{"compound": "H2S on a free-standing WS2 monolayer", "system": "coverage 0.72 × 10¹⁴ cm⁻², molecular state", "method": "RPA@PBEsol//r²SCAN+rVV10", "remark": "not checked against measurements", "adsorption energy (negative if bound) [eV]": -0.12}
{"compound": "EtSH adsorbed on Ru(0001), with a quarter layer of O in hcp hollows (2×2)", "system": "coverage 0.99 × 10¹⁴ cm⁻², molecular state", "method": "RPA@PBEsol//r²SCAN+rVV10", "remark": "not checked against measurements", "adsorption energy (negative if bound) [eV]": -1.41}
{"compound": "adsorbed H2 on Si(111):H with every surface Si site bearing one H", "system": "coverage 0.87 × 10¹⁴ cm⁻², molecular state", "method": "rev-vdW-DF2//r²SCAN+rVV10", "remark": "not checked against measurements", "adsorption energy (negative if bound) [eV]": -0.04}
{"compound": "O2 adsorbed on the clean m-ZrO2(-111) surface", "system": "coverage 0.75 × 10¹⁴ cm⁻², molecular state", "method": "rev-vdW-DF2//r²SCAN+rVV10", "remark": "not checked against measurements", "adsorption energy (negative if bound) [eV]": -0.20}
{"compound": "SiH4 adsorbed on α-cristobalite SiO2(101) with 4.9 NH2 per nm²", "system": "coverage 0.61 × 10¹⁴ cm⁻², molecular state", "method": "r²SCAN+rVV10", "remark": "not checked against measurements; the surface is metastable, as it has a lower form", "adsorption energy (negative if bound) [eV]": -0.23}
{"compound": "NMe3 adsorbed on amorphous HfO2 with 6.7 OH per nm²", "system": "coverage 0.84 × 10¹⁴ cm⁻², molecular state", "method": "HSE06-D3//r²SCAN+rVV10", "remark": "not checked against measurements; one small patch, and a learned potential made the glass", "adsorption energy (negative if bound) [eV]": -1.22}
{"compound": "pyridine adsorbed on a free monolayer of WSe2", "system": "coverage 0.66 × 10¹⁴ cm⁻², molecular state", "method": "rev-vdW-DF2//r²SCAN+rVV10", "remark": "not checked against measurements", "adsorption energy (negative if bound) [eV]": -0.42}
{"compound": "Pt(MeCp)Me3 adsorbed on β-Si3N4(0001) with 6.0 OH and 6.0 NH per nm²", "system": "coverage 0.67 × 10¹⁴ cm⁻², molecular state", "method": "RPBE-D3//r²SCAN+rVV10", "remark": "not checked against measurements; the surface is metastable, as it has a lower form", "adsorption energy (negative if bound) [eV]": -0.62}
{"compound": "Ir(Me-amd)(CO)2 adsorbed on Ir(111)", "system": "Me-amd: N,N'-dimethylacetamidinate", "method": "optB88-vdW//rev-vdW-DF2", "remark": "the same calculation in rev-vdW-DF2 missed its lab check", "adsorption energy (negative if bound) [eV]": -3.36, "formation energy (against Ir(s), CH4(g), NH3(g), H2O(g) and H2(g)) [eV]": 5.38}
{"compound": "BHBr2 adsorbed on Mo(111)", "method": "RPBE//rev-vdW-DF2", "remark": "the same calculation in rev-vdW-DF2 missed its lab check", "adsorption energy (negative if bound) [eV]": -1.97, "formation energy (against HBr(g), BH3(g) and H2(g)) [eV]": -3.39}
{"compound": "Ti(OMe)4 adsorbed on amorphous Al2O3 with 7.2 OH per nm²", "system": "coverage 0.90 × 10¹⁴ cm⁻², molecular state", "method": "ωB97M-V//r²SCAN+rVV10", "remark": "not checked against measurements; one small patch, and a learned potential made the glass; counts from the monomer, though the vapour can be largely dimers; the surface is metastable, as it has a lower form", "adsorption energy (negative if bound) [eV]": -2.02}
{"compound": "hexafluorobutadiene adsorbed on θ-TaN(0001), with a full layer of NH in the places of the next N", "system": "coverage 1.12 × 10¹⁴ cm⁻², molecular state", "method": "vdW-DF2", "remark": "not checked against measurements; an idealized termination", "adsorption energy (negative if bound) [eV]": -0.41}